Ru on B's site in BN [F-43m] (charge +1) was studied in r2SCAN, where its Ru displacement from the ideal lattice site equals 0.00 Å.